DFT results

| Compound | Case | Method | Electron affinity χ [eV] |
|---|---|---|---|
| ordered Hf0.6Zr0.4S2 | two-dimensional crystal, +1.5% uniaxial strain along the shortest lattice vector, other dimensions fixed | r2SCAN meta-GGA | 5.14 |